Calculations on Al₂La₃Mg (space group P-3m1) with GGA-PBEsol yield an electronic density of states near the Fermi level (within about 0.4 eV) of 0.750 states/eV per atom. With MS-B86bl, we obtain for Si replacing As (SiAs) (next to 3 Ir and 6 Zr) in IrZrAs (space group P31m) (1/9 substitution) (remark: doubtful: the average over energy may be far from the value at the Fermi level itself, and can even change the other way) an electronic density of states near the Fermi level (within about 0.4 eV) of 0.573 states/eV per atom. With r²SCAN-L, we obtain for V2WFe (space group Fm-3m) an electronic density of states near the Fermi level (within about 0.4 eV) of 0.778 states/eV per atom. Calculations on Ag substituting for Ta in Ta2Si (space group I4/mcm) (1 in 16) with GGA-PBEsol yield an electronic density of states near the Fermi level (within about 0.4 eV) of 0.559 states/eV per atom. Calculations on a neutral Si vacancy in TaMn2Si (space group Fm-3m) (32-atom cell) with HISS yield an electronic density of states near the Fermi level (within about 0.4 eV) of 0.271 states/eV per atom, a spin polarization P close to the Fermi level of -23.75 %, a net spin magnetic moment per cell of 18.39 μB and a largest atomic spin magnetic moment of 3.275 μB. With GGA-PBEsol, we obtain for a neutral Li-on-Pt antisite (LiPt) in AlPtLi₂ (space group F-43m) (supercell size: 64 atoms) an electronic density of states near the Fermi level (within about 0.4 eV) of 0.344 states/eV per atom. With r²SCAN, we obtain for S replacing P (SP) in Pd₂BaP₄ (space group I4/mmm) (1/16 substitution) an electronic density of states near the Fermi level (within about 0.4 eV) of 0.252 states/eV per atom. With WC, we obtain for Sr replacing Ba (SrBa) (site 2 of 3) in La₃Ba₅S₈ (space group R-3m) (1/10 substitution) an electronic density of states near the Fermi level (within about 0.4 eV) of 0.326 states/eV per atom. With r²SCAN+D3(BJ), we obtain for Mo₂NbTaS₇Se (space group Cm) an electronic density of states near the Fermi level (within about 0.4 eV) of 0.448 states/eV per atom and a ΔE_mix vs. Cm Ta₂Mo₂S₇Se and Cm Nb₂Mo₂S₇Se of 0.834 meV atom⁻¹. With SCAN+rVV10, we obtain for SnZn₆Ag₆ (space group C2/m) an electronic density of states near the Fermi level (within about 0.4 eV) of 0.252 states/eV per atom. Calculations on a neutral Y vacancy (VY) (12-fold site) in Y₄O (space group Pm-3m) (supercell size: 35 atoms) with TM yield an electronic density of states near the Fermi level (within about 0.4 eV) of 1.177 states/eV per atom. With GGA-PBEsol, we obtain for a neutral Zr-on-W antisite (ZrW) in WZrO₄ (space group I4₁/amd) (supercell size: 24 atoms) an electronic density of states near the Fermi level (within about 0.4 eV) of 0.519 states/eV per atom. With HSE, we obtain for a neutral Al-on-Pt antisite (AlPt) in Al₂NiPt (space group I-4m2) (supercell size: 36 atoms) an electronic density of states near the Fermi level (within about 0.4 eV) of 0.169 states/eV per atom. With GGA-PBEsol, we obtain for Sc replacing Ta (Sc_{Ta}) (14-fold site) in VTa₈ (space group I4/mmm) (1/24 substitution) an electronic density of states near the Fermi level (within about 0.4 eV) of 1.367 states/eV per atom. Calculations on Hf₄GeC₂S (space group P-6m2) with HSE yield an electronic density of states near the Fermi level (within about 0.4 eV) of 0.251 states/eV per atom. With r²SCAN+rVV10, we obtain for a neutral Cr vacancy (VCr) in Fe₂Mn₅Cr (space group I4/mmm) (supercell size: 32 atoms) (remark: doubtful: the cell may not be fully relaxed) an electronic density of states near the Fermi level (within about 0.4 eV) of 0.739 states/eV per atom. Calculations on Ag₃AsO₄ (space group P-43n) with MVS (remark: doubtful: the average over energy may be far from the value at the Fermi level itself, and can even change the other way) yield an electronic density of states near the Fermi level (within about 0.4 eV) of 0.161 states/eV per atom. With HSE, we obtain for a neutral Ti vacancy (Vac_{Ti}) (site 2 of 4) in VTi₉Si₆ (space group P312) (supercell size: 32 atoms) an electronic density of states near the Fermi level (within about 0.4 eV) of 0.408 states/eV per atom. With optB88-vdW, we obtain for a neutral Ga-on-Ge antisite (GaGe) (5-fold site) in Ga₄AgBa₂Ge₃ (space group P-4m2) (supercell size: 30 atoms) an electronic density of states near the Fermi level (within about 0.4 eV) of 0.353 states/eV per atom. With LDA, we obtain for Sn replacing S (SnS) in 2H-TaS₂ (space group P6₃/mmc) (Sn doping level: 2.78%) (remark: doubtful: the cells may differ in a second way, such as a distortion that only some of them made, so their differences needn't come from the stated change) an electronic density of states near the Fermi level (within about 0.4 eV) of 0.496 states/eV per atom. With rVV10, we obtain for Pt replacing Pd (PtPd) (site 4 of 4) in Pd₉Sc₂Te (space group P4/mmm) (Pt doping level: 11.1%) an electronic density of states near the Fermi level (within about 0.4 eV) of 0.708 states/eV per atom. Calculations on Hf₅ScC₆ (space group C2/m) with HSE yield an electronic density of states near the Fermi level (within about 0.4 eV) of 0.192 states/eV per atom. With LDA, we obtain for TiNb2Cu (space group P4mm) an electronic density of states near the Fermi level (within about 0.4 eV) of 1.036 states/eV per atom. Calculations on Si substituting for C (next to 2 W) in YWC2 (space group Pnma) (1 in 16) with HSE yield an electronic density of states near the Fermi level (within about 0.4 eV) of 0.245 states/eV per atom. With mBEEF, we obtain for Pb substituting for Bi (site 2 of 2) in La4Bi3Te (space group I4/mmm) (16.7% Pb) an electronic density of states near the Fermi level (within about 0.4 eV) of 0.286 states/eV per atom. Experiment gives CoFe (Pm-3m) an ordered moment of 2.9 μB (for Fe). With r²SCAN, we obtain for CoFe (space group P4mm) an electronic density of states near the Fermi level (within about 0.4 eV) of 0.436 states/eV per atom, a spin polarization P close to the Fermi level of -41.76 % and a largest atomic spin magnetic moment of 3.078 μB. Calculations on Sn replacing Sb (SnSb) (4-fold site) in Pd₄Sr₂PSb₃ (space group P-4m2) (1/12 substitution) with OFR2 yield an electronic density of states near the Fermi level (within about 0.4 eV) of 0.493 states/eV per atom. Calculations on a neutral Ti vacancy (Vac_{Ti}) (site 3 of 4) in VTi₄ZrN₆ (space group P1) (supercell size: 36 atoms) with GGA-PBEsol yield an electronic density of states near the Fermi level (within about 0.4 eV) of 0.406 states/eV per atom. With r²SCAN, we obtain for a neutral Ca vacancy (6-fold site) in Ca2RhGeSn (space group C2/m) (30-atom cell) an electronic density of states near the Fermi level (within about 0.4 eV) of 0.454 states/eV per atom. With rVV10, we obtain for a neutral interstitial Li atom (Liᵢ) in W₂NbTaS₈ (space group P3m1) (supercell size: 36 atoms) an electronic density of states near the Fermi level (within about 0.4 eV) of 0.475 states/eV per atom. Calculations on Cu₃SrSi₂ (space group P6₃/mmc) with r²SCAN+rVV10 yield an electronic density of states near the Fermi level (within about 0.4 eV) of 0.362 states/eV per atom. With HSE, we obtain for C substituting for P (next to 3 Al and 1 Ga) in Ga5Al3N6P2 (space group Cm) (1 in 4) an electronic density of states near the Fermi level (within about 0.4 eV) of 0.052 states/eV per atom.